Task: estimate the PBE result for zinc-blende tin monosulfide (remark: doubtful: it includes the strain energy of another functional's geometry).
Answer: energy per atom referenced to the Pnma structure 286.4 meV per atom

Task: estimate the PET-OMat-S (machine-learned potential) result for CaCo2O4 [Cmcm].
Answer: energy per atom referenced to the Pnma structure 64.70 meV per atom

Task: estimate the rigid-ion Morse (force field) result for magnesium orthosilicate [P-3m1].
Answer: energy per atom referenced to the Pnma structure 65.60 meV per atom

Task: estimate the rev-vdW-DF2 result for MoO3-II [P21/m].
Answer: energy per atom referenced to the Pnma structure 0.07 meV per atom

Task: estimate the LDA result for cesium lead bromide [Amm2] (remark: doubtful: it includes the strain energy of another functional's geometry).
Answer: energy per atom referenced to the Pnma structure 22.69 meV per atom

Task: estimate the LDA result for barium chloride [P-3m1] (remark: doubtful: it includes the strain energy of another functional's geometry).
Answer: energy per atom referenced to the Pnma structure 172.1 meV per atom

Task: estimate the r2SCAN result for CaCO3 [P321].
Answer: energy per atom referenced to the Pnma structure -4.45 meV per atom

Q: What does PBEsol give for B20 NiSi [P213] (remark: doubtful: it includes the strain energy of another functional's geometry)?
A: The energy per atom referenced to the Pnma structure is 86.87 meV per atom.

Task: estimate the PBE+D3(BJ) result for mercuric oxide [P3₂21].
Answer: energy per atom referenced to the Pnma structure 1.72 meV per atom

Q: What does r2SCAN give for lead fluoride [Fm-3m] (initial space group Aea2) (remark: doubtful: it includes the strain energy of another functional's geometry)?
A: The energy per atom referenced to the Pnma structure is -2.23 meV per atom.

Q: What does PET-OMat-S (machine-learned potential) give for lithium cobalt phosphate [R-3] (remark: doubtful: it includes the strain energy of another functional's geometry)?
A: The energy per atom referenced to the Pnma structure is 24.97 meV per atom.

Q: What does BLYP give for sodium antimonate [P4/mbm] (remark: doubtful: it includes the strain energy of another functional's geometry)?
A: The energy per atom referenced to the Pnma structure is 29.24 meV per atom.